Calculated properties

Formula, Symmetry, System, Functional, Result
ScPt2Zn2Ga2, R-3m, "(0001) surface, 20.7 Å film", HSE, average DOS within approximately ±0.2 eV of the Fermi level 0.366 states/eV per atom
monoclinic Y₃LuS₄Te₂, C2, -, HLE17, computed bandgap 2.3 eV